Calculated properties

Task: estimate the r²SCAN result for Pd on Si's site in alpha-Si3N4 [P31c] (on the 6c site with 4 N neighbours at a mean 1.74 Å) (remark: this charge state isn't settled).
Answer: Bader charge of the Pd atom in charge state 0 1.06 e, Bader charge of the Pd atom in charge state -1 0.91 e and Bader charge of the Pd atom in charge state -2 0.73 e